Simulation summary

At the r2SCAN+rVV10 level, Cs$_2$SrMgBi$_2$ (space group Ibam) shows a bulk modulus B$_0$ of 17 GPa.

According to r2SCAN+rVV10, ThCl$_2$F$_2$ (space group C2/m) has a bulk modulus B$_0$ of 31 GPa.

According to r2SCAN, Gd$_2$ReO$_5$ (space group I4/m) has a bulk modulus B$_0$ of 161 GPa.

At the r2SCAN level, rock salt yttrium monosulfide shows a bulk modulus B$_0$ of 100 GPa. As measured, it has a bulk modulus of 93 GPa.

At the r2SCAN level, TiCoB$_3$ (space group Cmcm) shows a bulk modulus B$_0$ of 280 GPa.

At the PBE level, B2 VMn shows a bulk modulus B$_0$ of 243 GPa.

According to r2SCAN+U, dicalcium manganate (Ca$_2$MnO$_4$) (space group I4/mmm) has a bulk modulus B$_0$ of 159 GPa.

At the r2SCAN+rVV10 level, Cs$_3$W$_5$S$_{10}$F$_3$ (space group P$\bar{1}$) shows a bulk modulus B$_0$ of 37 GPa.

According to r2SCAN, SrNiCuGe$_2$ (space group I$\bar{4}$m2) has a bulk modulus B$_0$ of 81 GPa.

According to r2SCAN, Sc$_3$Ni$_2$CdAl$_3$ (space group P$\bar{6}$) has a bulk modulus B$_0$ of 103 GPa.

At the r2SCAN+rVV10 level, CsSi$_2$O$_3$N (space group P6$_3$22) shows a bulk modulus B$_0$ of 92 GPa.

At the r2SCAN+rVV10 level, BeSO4 (space group I-4) shows a bulk modulus B$_0$ of 39 GPa.

At the r2SCAN level, EuRhIn (space group Pnma) shows a bulk modulus B$_0$ of 78 GPa.

At the r2SCAN level, Gd3Co4Zn2Si6 (space group I4/mmm) shows a bulk modulus B$_0$ of 122 GPa.

At the r2SCAN+rVV10 level, ScSbTe (space group P4/nmm) shows a bulk modulus B$_0$ of 71 GPa.

At the r2SCAN level, Li3Br2Cl (space group P-3m1) shows a bulk modulus B$_0$ of 30 GPa.

At the r2SCAN level, Y2Ni2Pb (space group Cmmm) shows a bulk modulus B$_0$ of 82 GPa.

According to r2SCAN, FeNiB$_2$ (space group I4$_1$md) has a bulk modulus B$_0$ of 244 GPa.

At the PBE level, CeNi3In2 (space group P6/mmm) shows a bulk modulus B$_0$ of 98 GPa.

According to PBE, HfMo$_2$ (space group P6$_3$/mmc) has a bulk modulus B$_0$ of 195 GPa.

At the PBE level, NbBeB (space group P6$_3$/mmc) shows a bulk modulus B$_0$ of 227 GPa.

According to r2SCAN+rVV10, Tl4InAs3 (space group P1) (no spin) has a bulk modulus B$_0$ of 32 GPa.

According to r2SCAN, CaCu(CO3)2 (space group P-1) has a bulk modulus B$_0$ of 83 GPa.

According to PBE, PrFe$_2$Si$_2$ (space group I4/mmm) has a bulk modulus B$_0$ of 123 GPa.

According to PBEsol, Heusler Mn$_2$VAl has a bulk modulus B$_0$ of 208 GPa.

According to r2SCAN, Ti$_9$Be$_4$B$_8$Te$_3$ (space group P$\bar{6}$2m) has a bulk modulus B$_0$ of 164 GPa.

At the r2SCAN level, KNaPtC$_2$ (space group P6$_3$mc) shows a bulk modulus B$_0$ of 49 GPa.

At the r2SCAN+rVV10 level, RbAgHfTe$_3$ (space group Cmcm) shows a bulk modulus B$_0$ of 30 GPa.

According to r2SCAN, HgCd(CN)$_4$ (space group P$\bar{4}$3m) has a bulk modulus B$_0$ of 37 GPa.

According to PBE, KWMoO6 (space group F-43m) has a bulk modulus B$_0$ of 201 GPa.

According to r2SCAN, NbNiGa (space group Cmcm) has a bulk modulus B$_0$ of 191 GPa.

According to r2SCAN, LiNbOsSn (space group F-43m) has a bulk modulus B$_0$ of 179 GPa.